DFT results

bare W(110), reaction HfCp2Me2 → Hf(C5H5)2Me* + Me* (HfCp2Me2 = bis(cyclopentadienyl)dimethylhafnium) at a full inhibitor layer of butanal (bound by butanal → C4H7O* + ½ H2; 4.0 per nm²), 1.48 nm² cell by r²SCAN+rVV10 (remark: other bonds change too; the inhibitors move aside, over an unknown barrier) → q$_{Bader}$ of the reacting W atom at the transition state 0.42 e, q$_{Bader}$ of the reacting Hf atom at the transition state 2.12 e, q$_{Bader}$ of the reacting C atom at the transition state -0.46 e